{"compound": "O vacancy with 2 N in place of 2 O beside it near the interface of amorphous SiO₂ on amorphous InGaZnO₄", "system": "0.3 angstroms inside the SiO₂ (amorphous) from interface 1", "method": "r2SCAN", "remark": "one site in one model; a metastable level in HSE06; involves a charge at which two N have bonded as N2 or its anion; the defect moves or rebonds away from this site; includes a wider rearrangement of the stack; an unsure charge correction; the same calculation in HSE06 missed its lab check", "(+4/+3) charge transition level above the VBM of amorphous InGaZnO₄ [eV]": 1.38}